First-principles data

Within DD-RSH-CAM + a hydrogenic model with r2SCAN's band mass, P on Te's site in trigonal Te (P3121) (remark: an unsure finite-size correction; spin-orbit coupling matters here, and is left out; this method missed its lab check) is found to have a (0/−) thermodynamic transition level above the valence band edge of 0.00 eV and a (0/−) thermodynamic transition level below the conduction band edge of 0.44 eV.
Within HISS, the Se_O defect in monoclinic IGZO (InGaZnO4) (P2/m, No. 10) (with its cations ordered, on the O site with 1 Ga + 3 In neighbours at a mean 2.15 Å, net spin 1 μB at charge +3 and 0 μB at charge +2, in a metastable form at charge +2) (remark: it has rearranged away from the named sites; one charge is never the lowest (negative U); an unsure charge correction; this method missed its lab check) is found to have a (3+/2+) thermodynamic transition level above the valence band edge of 1.07 eV and a (3+/2+) thermodynamic transition level below the conduction band edge of 2.98 eV.
The O_N–V_Ga center in gallium(III) nitride (GaN) (in its lowest form at each charge) was studied in DFT-r2SCAN (remark: the spin is unsure; not checked against measurements), where its (0/−) thermodynamic transition level above the valence band edge equals 1.00 eV, its linear pressure coefficient of ε(0/-1) − E_VBM equals -1 meV/GPa and its pressure dependence of the (0/-1) level depth below E_C, d(E_C − E_T)/dP equals 37 meV/GPa.
Within r2SCAN+rVV10 on r2SCAN geometries, an extra Mo atom in amorphous SiOₓ with x = 1.5 (mean over cells' lowest sites) (remark: not checked against measurements; the glass is a bond-switching model) is found to have a (+/0) thermodynamic transition level above the valence band edge of 0.49 eV.
As measured, GaP (F-43m) has a defect level below the conduction band of 0.065 eV (for Sn, donor, Ga site, optical or Hall). The Sn_Ga defect in gallium(III) phosphide (GaP) was studied in DD-RSH-CAM (remark: a lower state may be missing; a charge may not be stable; this method missed its lab check), where its (+/0) thermodynamic transition level above the valence band edge equals 2.21 eV, its (+/0) thermodynamic transition level below the conduction band edge equals 0.10 eV, its (0/−) thermodynamic transition level above the valence band edge equals 2.27 eV and its (0/−) thermodynamic transition level below the conduction band edge equals 0.04 eV.
Within DD-PBE0 on r2SCAN geometries, an extra Ru atom in amorphous Ta3N5 (mean over cells' lowest sites) (remark: not checked against measurements; a learned potential made the glass; charge or spin leaves the guest in some cells) is found to have a (2+/+) thermodynamic transition level above the valence band edge of 1.55 eV and a (+/0) thermodynamic transition level above the valence band edge of 1.66 eV.
Interstitial B in wurtzite AlN (P63mc) was studied in G0W0 from r2SCAN + r2SCAN relaxation energies (remark: a lower state may be missing; an unsure finite-size correction; the host's gap may be too narrow; not converged with the cell's size; not checked against measurements), where its (3+/2+) thermodynamic transition level above the valence band edge equals 2.66 eV.
Within DD-PBE0 on r2SCAN geometries, an extra Cu atom in organosilicate glass (SiCOH) with one methyl group to each Si (mean over cells' lowest sites) (remark: not checked against measurements; the glass is a bond-switching model) is found to have a (2+/+) thermodynamic transition level above the valence band edge of 2.16 eV and a (+/−) thermodynamic transition level above the valence band edge of 6.31 eV.